Computed values

1. Rh3Cu7 (C2/m, no. 12), (1 0 0) slab, 12.9 Å slab: DFT-HSE06 (remark: doubtful) N(E) within ~0.2 eV of E_F 0.602 states/eV per atom
2. NiCu4, (110)-oriented film, ~8 Å slab cut parallel to {210} of the cubic parent structure, with Ir occupying the outermost Cu sites: DFT-PBEsol N(E) within ~0.2 eV of E_F 1.320 states/eV per atom, electron spin polarization in an energy window around E_F -52.35 %, largest atomic spin magnetic moment 0.639 μ_B